Crystal  Space group  Method  Result
NiPtO4  Cmmm, #65  r2SCAN+U  cell volume per atom 10.4 Å^3/atom
AgNiF6  P2_1/c, #14  HSE  theoretical E_g^dir 1.89 eV